Computed values

formula  symmetry  theory  remark  total energy with respect to the F222-ordered phase [meV atom⁻¹]
TiNiAl4  P2/c  MEAM (force field)  doubtful: it relaxed to a cell whose proportions differ from the given one's by over 8%  -114.1